Calculated properties

orthorhombic LiB13C2 in Imma
functional: r2SCAN
b-axis hole mass m_h,b: 0.82 m_e
hole effective mass along the c axis: 1.1 m_e
effective mass of holes in the a direction: 1.4 m_e

hexagonal Pr3(BO3)2Cl3 in P6_3/m
functional: r2SCAN
effective hole mass parallel to the ab plane: 1.9 m_e
hole effective mass along the c axis: 23 m_e

orthorhombic NaPdGaO4 in Imma
functional: r2SCAN
b-axis hole mass m_h,b: 1.9 m_e
hole effective mass along the c axis: 4.2 m_e
effective mass of holes in the a direction: 5.0 m_e

Rb3SmSc2Te6 in C2/m
functional: r2SCAN+rVV10
effective mass of holes in the a direction: 0.33 m_e
b-axis hole mass m_h,b: 0.35 m_e
out-of-plane hole effective mass (⊥ ab): 2.9 m_e